Formula; Symmetry; Case; Method; Remark; Result
NiAs-type NiTe; P63/mmc; Cu incorporated on the Ni sublattice, doped at 1 in 16, biaxially strained by +0.5% in the (0001) plane; PET-OMat-S (machine-learned potential); -; substitutional energy 0.37 eV
(110) CsCl-type FeAl surface; -; thickness t = 8.2 Å; r2SCAN; doubtful: it includes the strain energy of another functional's geometry; E_surf 1.32 J/m²
WMoGeSi3; Amm2; neutral W vacancy, 36-atom cell; r2SCAN; -; mean density of states in a window of roughly ±0.4 eV centred on EF 0.111 states/eV per atom
rutile SnO2; P42/mnm; Cl substituting for O, 1 in 32; PBEsol; doubtful; substitutional energy 3.13 eV